{"compound": "the reaction Ru(cyclo[CH2CHCHCHCHCH])* → Ru* + cyclo[CH2CHCHCHCHCH]* on Ru/Si-terminated CsCl-type RuSi(110) precovered with 14.4 Si per nm²", "system": "0.97 nm² cell", "method": "harmonic transition-state theory on optB88-vdW//rev-vdW-DF2", "remark": "the same calculation in rev-vdW-DF2 missed its lab check on clean surfaces' barriers; only an estimate, as no saddle converged", "decadic logarithm of the forward rate coefficient in s⁻¹ at 200 °C": -8.8, "decadic logarithm of the forward rate coefficient in s⁻¹ at 300 °C": -4.7, "decadic logarithm of the forward rate coefficient in s⁻¹ at 400 °C": -1.9, "log10 of the reverse rate coefficient in s⁻¹ per surface site at 300 °C, for unit coverages of the reacting species": -5.2}
{"compound": "MgO", "system": "vanadium substitutional on magnesium, charge +1, 2 unpaired electrons, no free-carrier scattering, 1e20 defects/cm³", "method": "r²SCAN + T-matrix and Boltzmann transport", "remark": "this method missed its lab check on dopants that give free carriers; the defect's scattering is probably a little low; leaves out scattering by the defect's spin or reorientation", "mode-averaged phonon-defect scattering rate at ν = 2 THz [ns⁻¹]": 0.12, "mode-averaged phonon-defect scattering rate at ν = 3 THz [ns⁻¹]": 0.52, "mode-averaged phonon-defect scattering rate at ν = 4 THz [ns⁻¹]": 1.8, "mode-averaged phonon-defect scattering rate at ν = 6 THz [ns⁻¹]": 25, "mode-averaged phonon-defect scattering rate at ν = 8 THz [ns⁻¹]": 55, "mode-averaged phonon-defect scattering rate at ν = 12 THz [ns⁻¹]": 86}